Q: What does r2SCAN give for neutral Mo on the Ta site (site 1 of 2) in tantalum tungsten molybdenum phosphide Ta2WMoP4 (Cm) (supercell size: 24 atoms)?
A: The density of states within about 0.4 eV of the Fermi level is 0.425 states/eV per atom.

Task: estimate the rev-vdW-DF2 result for a free-standing 2D crystal of HfTiS2Se2.
Answer: density of states within about 0.4 eV of the Fermi level 0.154 states/eV per atom